Q: What does r2SCAN+rVV10 give for F-43m BN(100) on Pbca PdSe2(001)?
A: The work of separation per unit area is 0.494 J/m², the closest atomic contact across the interface is 2.17 angstrom and the interface dipole potential step ΔV is 0.605 eV.

Q: What does r2SCAN+rVV10 with HSE06 band edges give for SrZrN2(10-14) [R-3m]/InP(110) [F-43m]?
A: The valence band discontinuity ΔE_v (positive if higher in SrZrN2) is 0.278 eV and the conduction band discontinuity ΔE_c (positive if higher in SrZrN2) is 0.0437 eV.

In experiments on NaNbO3 (orthorhombic, Pbcm), the density is 4.55 g/cm³.
Task: estimate the r2SCAN result for tetragonal NaNbO3 [P4/mbm].
Answer: crystallographic density D_x 4.58 g/cm³, formation energy with respect to competing phases 15 meV/atom and cohesive energy 5.93 eV per atom

Q: What does r2SCAN+rVV10 give for the HfB2(11-20) [P6/mmm]/Bi2GeO5(100) [Cmc2_1] interface (remark: this method failed a lab check: work of separation)?
A: The work of separation per unit area is 3.17 J/m².

Task: estimate the r2SCAN+rVV10 result for zinc-blende CdS [F-43m].
Answer: magnetic moment per atom 0.00 μB per atom

Task: estimate the r2SCAN+rVV10 with HSE06 band edges result for AlGaN2(100) [Pmc2_1] [wurtzite (11-20)]/Ta3N5(110) [Cmcm].
Answer: valence band discontinuity ΔE_v (positive if higher in AlGaN2) -0.208 eV and conduction band discontinuity ΔE_c (positive if higher in AlGaN2) 1.95 eV

Task: estimate the r2SCAN+rVV10 result for the CuSe2(010) [Pnnm]/Ru(10-11) [P6_3/mmc] interface.
Answer: work of separation per unit area 3.24 J/m², closest atomic contact across the interface 2.39 angstrom and work function of CuSe2 minus that of Ru 0.246 eV

Q: What does r2SCAN+rVV10 give for the CdCl2(0001) [R-3m]/Sr3V2O8(0001) [R-3m] interface?
A: The work of separation per unit area is 0.253 J/m², the closest atomic contact across the interface is 3.15 angstrom and the interface dipole potential step ΔV is 0.105 eV.

Q: What does r2SCAN+rVV10 give for the LaCuOSe(100) [P4/nmm]/CuBSe2(110) [I-42d] interface?
A: The work of separation per unit area is 0.405 J/m², the closest atomic contact across the interface is 2.46 angstrom and the interface dipole potential step ΔV is -0.396 eV.

Q: What does r2SCAN give for the (11-20) MnNi3Ge2 surface [P6_3/mmc]?
A: The specific surface energy is 1.43 J/m².

Q: What does r2SCAN give for the Al3Sr/a-ZrO2 interface (remark: a learned potential made the glass)?
A: The Φ_m of the separated electrode is 2.89 eV and the unrelaxed W_ad is 2.02 J/m².

Q: What does HSE06 + SOC give for the GaP/GaAs heterojunction (substrate: GaAs0.5P0.5(110))?
A: The conduction band discontinuity ΔE_c (positive if higher in GaAs) is -0.110 eV, the valence band discontinuity ΔE_v (positive if higher in GaP) is -0.560 eV, the theoretical band gap of GaP is 2.10 eV and the theoretical band gap of GaAs is 1.43 eV.

Q: What does r2SCAN+rVV10 give for the Ac(100) [Fm-3m]/Ba3P2O8(0001) [R-3m] interface?
A: The closest atomic contact across the interface is 2.88 angstrom and the interface dipole potential step ΔV is 2.63 eV.

Task: estimate the r2SCAN+rVV10 result for the Nb4O5(201) [P4_2/nmc]/InGaO3(10-10) [P6_3/mmc] interface (remark: this method failed a lab check: work of separation).
Answer: work of separation per unit area 1.74 J/m²

Q: What does r2SCAN+rVV10 with HSE06 band edges give for Pca21 Bi2MoO6(100) on P31c Si3N4(10-10)?
A: The valence band discontinuity ΔE_v (positive if higher in Bi2MoO6) is -1.06 eV and the conduction band discontinuity ΔE_c (positive if higher in Bi2MoO6) is -4.16 eV.

Task: estimate the HSE06 + SOC result for GaSb/Hg0.0625Zn0.9375Te on GaSb(110) (remark: this method failed a lab check: barrier for electrons).
Answer: conduction band discontinuity ΔE_c (positive if higher in Hg0.0625Zn0.9375Te) 0.471 eV